Task: estimate the GGA-PBEsol result for hcp Ir (+2.4% (11-20) biaxial strain).
Answer: lowest optical phonon at the zone centre (negative if imaginary) 111.8 cm⁻¹

Q: What does rVV10+SOC give for fluorite-type PtAl2 (uniaxial strain ε = -1.2% along [111])?
A: The lowest optical phonon at the zone centre (negative if imaginary) is 226.3 cm⁻¹.

Task: estimate the r2SCAN+D3(BJ) result for BrF5 (space group Cmc2_1, #36).
Answer: lowest optical phonon at the zone centre (negative if imaginary) -33.03 cm⁻¹

Task: estimate the r²SCAN result for GdInAl3 (space group I4mm, #107) (remark: not the ground state).
Answer: lowest optical phonon at the zone centre (negative if imaginary) 65.26 cm⁻¹